At the rev-vdW-DF2//r2SCAN+rVV10 level, the reaction Ru(PhEt)(Et-chd·H)* + H2 → RuH(PhEt)* + Et-chd·H2 on hydroxylated monoclinic ZrO2(-111), with 4.5 bridging OH per nm², carrying the product of O-H* + Ru(PhEt)(Et-chd) → O-Ru(PhEt)(Et-chd·H)* (1.33 nm² cell) (remark: not checked against measurements; a lower path may exist; its electronic state is in doubt; the saddle may be that of another motion) shows an activation barrier relative to the adsorbed state of 1.54 eV and a transition-state energy relative to the separated reactants of 1.35 eV.

At the r2SCAN+rVV10 level, the reaction [C4H9S]* + Mo(C6H6)2 → [C4H9S]Mo(C6H6)* + C6H6 at a full inhibitor layer of butanethiol (bound by BuSH → C4H9S* + ½ H2; 6.1 per nm²) on W (110), bare (lateral cell area: 1.48 nm²) (remark: not checked against measurements; from a constrained structure, not a true saddle) shows an activation barrier relative to the adsorbed state of 9.14 eV.

At the optB88-vdW//r2SCAN+rVV10 level, the reaction Mo(PhEt)2 → Mo(PhEt)* + PhEt (Mo(PhEt)2 = bis(ethylbenzene)molybdenum) on alpha-cristobalite SiO$_{2}$(101) with a surface Cl concentration of 4.9 atoms nm⁻² (lateral cell area: 1.63 nm²) (remark: r2SCAN+rVV10 missed its lab check on barriers; a higher saddle may lie on the way; a lower path may exist) shows an activation barrier relative to the adsorbed state of 2.42 eV and a transition-state energy relative to the separated reactants of 1.54 eV.

At the ωB97M-V//r2SCAN+rVV10 level, the reaction Si-H* + HfCp(NMe2)3 → Si-Hf(C5H5)(NMe2)2* + HNMe2 (HfCp(NMe2)3 = (cyclopentadienyl)tris(dimethylamido)hafnium) on 4H-SiC(0001), with one H on each top Si atom (0.98 nm² cell) (remark: r2SCAN+rVV10 missed its lab check on barriers; from a constrained structure, not a true saddle; on the hexagonally stacked one of this polytype's two terraces) shows an activation barrier relative to the adsorbed state of 1.78 eV and a transition-state energy relative to the separated reactants of 1.01 eV.